Simulation summary

TiTa2NbN4 in R3m, no. 160 by r2SCAN => E_f -1.26 eV atom⁻¹
AgInCuSn in Pm, no. 6 by PBEsol => E_f 0.01 eV atom⁻¹
Bi2S in P-3m1 by PET-OMat-S (machine-learned potential) (remark: doubtful: it includes the strain energy of another functional's geometry) => E_f -0.10 eV atom⁻¹
C15 HfV2 in Fd-3m, no. 227 by r2SCAN => E_f 0.06 eV atom⁻¹
Sn3Hf3P5N3 in P-6, no. 174 by vdW-DF (remark: doubtful: it includes the strain energy of another functional's geometry) => E_f -0.35 eV atom⁻¹
BiAlO3 in R-3c, no. 167 by MACE-MPA-0+D3(BJ) (machine-learned potential) => E_f -2.32 eV atom⁻¹
VWN2 in P3m1, no. 156 by PBEsol => E_f -0.64 eV atom⁻¹
Al2In2NAs2Sb in Pmm2, no. 25 by PBE => E_f -0.14 eV atom⁻¹
Al2AsSb in P-4m2, no. 115 by PBE => E_f -0.29 eV atom⁻¹
PdPt3Te4 in Cm, no. 8 by r2SCAN (remark: doubtful: it includes the strain energy of another functional's geometry) => E_f -0.35 eV atom⁻¹
Ba2NiMoS6 in Fm-3m, no. 225 by PBEsol => E_f -1.03 eV atom⁻¹
NaAsTe2 in P4/mbm, no. 127 by r2SCAN => E_f -0.17 eV atom⁻¹
MgZn7S8 in Pm, no. 6 by SevenNet-l3i5 (machine-learned potential) => E_f -0.88 eV atom⁻¹
ZrNF in F-43m by PBE (remark: doubtful: it includes the strain energy of another functional's geometry) => E_f -2.31 eV atom⁻¹
YInGa2O6 in R32, no. 155 by revPBE (remark: doubtful: it includes the strain energy of another functional's geometry) => E_f -1.90 eV atom⁻¹
InGaN2 in P3m1, no. 156 by PBE+D3(BJ) => E_f -0.18 eV atom⁻¹
TaVSe5 in Pm, no. 6 by SCAN (remark: doubtful: it includes the strain energy of another functional's geometry) => E_f -0.44 eV atom⁻¹
Sc3InB2N6 in C2, no. 5 by LDA => E_f -1.09 eV atom⁻¹
KNaMn4O9 in C2/m, no. 12 by PBE+U => E_f -1.79 eV atom⁻¹
CrGaF5 in Immm, no. 71 by LAK (remark: doubtful: it includes the strain energy of another functional's geometry) => E_f -2.95 eV atom⁻¹
Li2Ti7V2O19 in C2/m by PBE+U => E_f -3.19 eV atom⁻¹
AuBiSn2 in P-3m1, no. 164 by WC => E_f -0.02 eV atom⁻¹
TiTaAl4 in Amm2, no. 38 by PBEsol (remark: doubtful: it includes the strain energy of another functional's geometry) => E_f -0.34 eV atom⁻¹
AgAu3S8 in Amm2, no. 38 by AM05 (remark: doubtful: it includes the strain energy of another functional's geometry) => E_f 0.18 eV atom⁻¹
Pb2ZrTiO6 in P4/mmm, no. 123 by PBE => E_f -2.35 eV atom⁻¹
Y2Sc2GaN5 in R3m, no. 160 by LDA (remark: doubtful: it includes the strain energy of another functional's geometry) => E_f -1.82 eV atom⁻¹
Hf7CN6 in R-3m, no. 166 by SCAN (remark: doubtful: it includes the strain energy of another functional's geometry) => E_f -1.86 eV atom⁻¹
L10 FeNi in P4/mmm, no. 123 by MACE-MPA-0 (machine-learned potential) => E_f -0.05 eV atom⁻¹
Ge4Si3C in P3m1, no. 156 by LDA (remark: doubtful: it includes the strain energy of another functional's geometry) => E_f 0.34 eV atom⁻¹
Hf4CN2 in I-4m2, no. 119 by PET-OMat-S (machine-learned potential) => E_f -1.37 eV atom⁻¹
Zn5S2Se2Te in I-4m2, no. 119 by SCAN (remark: doubtful: it includes the strain energy of another functional's geometry) => E_f -0.76 eV atom⁻¹
MoIr in P-3m1, no. 164 by PBEsol => E_f 0.10 eV atom⁻¹